Simulation summary

At the r2SCAN-D4//ωB97X-D3(BJ) level, dissociative electron ionisation of an isolated MnO(OH) molecule into Mn(OH)⁺, atomic oxygen and 2 outgoing electrons (remark: not checked against measurements) shows a thermochemical onset at 0 K of 12.01 eV.